Simulation summary

| Crystal | Symmetry | Theory | Remark | Mixing enthalpy with respect to P4/nmm ReGaSi and P4/nmm MnGaSi [meV/atom] |
|---|---|---|---|---|
| tetragonal Mn3ReGa4Si4 | I4mm, #107 | hybrid DFT (HSE06) | doubtful: it includes the strain energy of another functional's geometry | 12.27 |
| orthorhombic MnReGa2Si2 | Imma, #74 | hybrid DFT (HSE06) | doubtful: it includes the strain energy of another functional's geometry | 8.274 |